Simulation summary

At the r2SCAN ΔSCF level, a complex of a substitutional Sb dopant and a substitutional N dopant in Ge (at the measured lattice, charge 0, atom: Ge with 1 N at 1.94 Å and 3 Ge at 2.44 to 2.53 Å, 1.9 Å from the defect) (remark: such values missed their lab check; one k-point can split like atoms by about 0.3 eV) shows a binding-energy shift of the Ge 2p photoemission peak from its position in the defect-free material of 0.44 eV, an initial-state contribution to the Ge 2p core-level shift relative to the perfect crystal of 0.33 eV and a final-state relaxation contribution to the Ge 2p BE shift from the perfect-lattice value of 0.11 eV.

According to r2SCAN ΔSCF, a complex of S at the N position and Ge at the Al position in AlN (charge -2, atom: Ge with 2 N at 2.01 to 2.46 Å, 1 S at 2.32 Å and 3 Al at 2.44 to 2.62 Å, part of the defect) (remark: such values missed their lab check) has a Ge 2p binding energy minus that of germanium substituting for aluminum in charge state +1 of -4.43 eV, an initial-state contribution to the Ge 2p core-level shift relative to substitutional Ge on the Al site in charge state +1 of -3.81 eV and a core-hole screening contribution to the Ge 2p binding-energy shift with respect to substitutional Ge_Al with charge +1 of -0.62 eV.

At the PBEsol ΔSCF on r2SCAN geometries level, a complex of a substitutional Ge dopant and a substitutional Al dopant in cubic C (No. 227) (charge +1, atom: Ge with 3 C at 1.82 Å and 1 Al at 2.25 Å, part of the defect) (remark: such values missed their lab check; one k-point can split like atoms by about 0.3 eV) shows a Ge 2p binding energy minus that of germanium substituting for carbon in charge state 0 of 1.11 eV.